Crystal	Space group	System	Functional	Remark	Result
β-Si3N4	P63/m	complex formed by a N vacancy and a Mg-on-Si substitution, -1 charge state, on the 3-fold coordinated N site (N–Si = 1.73 Å)	r²SCAN	the vacancy's electrons may be shared out unevenly	avg. Bader charge (2 Si sites, 2.2 Å from defect center) 2.25 e; net atomic charge from Bader analysis for one N atom 2.3 Å from the center of the defect -2.27 e; avg. Bader charge (2 N sites, 2.4 Å from defect center) -2.29 e; net atomic charge from Bader analysis for one N atom 2.6 Å from the center of the defect -2.30 e; avg. Bader charge (2 N sites, 3.0 Å from defect center) -2.32 e; avg. Bader charge (2 Si sites, 3.1 Å from defect center) 3.09 e
alpha-quartz SiO2	-	complex formed by the Cu interstitial and a S-on-O substitution, net charge +1 e	r²SCAN	-	net atomic charge from Bader analysis for one Si atom 2.2 Å from the center of the defect 3.15 e; net atomic charge from Bader analysis for one Si atom 2.3 Å from the center of the defect 3.15 e; net atomic charge from Bader analysis for one O atom 2.5 Å from the center of the defect -1.63 e; avg. Bader charge (2 O sites, 2.8 Å from defect center) -1.62 e; net atomic charge from Bader analysis for one O atom 2.9 Å from the center of the defect -1.59 e; net atomic charge from Bader analysis for one O atom 3.0 Å from the center of the defect -1.62 e
Si(100)-(2×1), with one H on each dimer atom	-	surface Si atom (bonded to 3 Si, and to Si of the adsorbate; level with the adsorbate-free surface's top heavy atom) beside the adsorbed product of the step Si-H* + Si2Cl6 → Si-Si(SiCl3)Cl2* + HCl (SiCl3 = trichlorosilyl), coverage 0.85 per nm²	r2SCAN on r2SCAN+rVV10 geometries	the product may have lower forms	Bader atomic charge q(Si) in the electronic ground state 0.10 e; Bader charge on Si in the core-hole state, including the charge of the hole -1.45 e
WN	Pm-3m	Si-on-N substitution	r²SCAN	-	Si Bader charge 2.70 e; local magnetic moment on Si 0.0 Bohr magnetons; V_rel 6.9 Å^3; d_min(Si-N) 1.86 angstrom
bare CoSi2(111), ending in a Si-Co-Si trilayer	-	surface Si atom (bonded to 3 Co and 3 Si, and to 2 C of the adsorbate; 0.2 Å below the adsorbate-free surface's top heavy atom; one of 3 alike) beside intact adsorbed benzene, coverage 0.91 per nm²	r2SCAN on r2SCAN+rVV10 geometries	-	Bader atomic charge q(Si) in the electronic ground state 1.12 e; Bader charge on Si in the core-hole state, including the charge of the hole -0.07 e
Ir(111)-(2×2) with 0.25 ML of O in fcc sites	-	Si atom (bonded to H and 3 Cl, and to O and Ir of the surface) of intact adsorbed SiHCl3, surface coverage 0.98 nm⁻²	r2SCAN on r2SCAN+rVV10 geometries	partly dissociated, with a bond stretched by over 18%; at best metastable, as a reacted form is lower	Bader atomic charge q(Si) in the electronic ground state 2.60 e; Bader charge on Si in the core-hole state, including the charge of the hole 1.75 e; core-hole-induced increase in the adsorbate's Bader electron count (overestimates CT) 1.07
hydroxylated monoclinic HfO2(-111), with 2.3 terminal OH and 2.3 bridging OH per nm²	-	Si atom (in Cl5Si2; bonded to 3 Cl and Si, and to O of the surface) of reacted Si2Cl6 (split into Cl5Si2 (on Hf and O) and Cl (on Hf)), coverage 0.76 per nm²	r2SCAN on r2SCAN+rVV10 geometries	other products may be lower	Bader atomic charge q(Si) in the electronic ground state 2.27 e; Bader charge on Si in the core-hole state, including the charge of the hole 1.39 e; core-hole-induced increase in the adsorbate's Bader electron count (overestimates CT) 0.32
bare Pnma-NiSi(010) (shortest cell edge along b)	-	surface Si atom (bonded to 4 Ni and Si, and to S of the adsorbate; level with the adsorbate-free surface's top heavy atom) beside intact adsorbed thiophene, surface coverage 0.89 nm⁻²	r2SCAN on r2SCAN+rVV10 geometries	the thin slab distorts; the surface is metastable, as it has a lower form	Bader atomic charge q(Si) in the electronic ground state 0.50 e; Bader charge on Si in the core-hole state, including the charge of the hole -0.30 e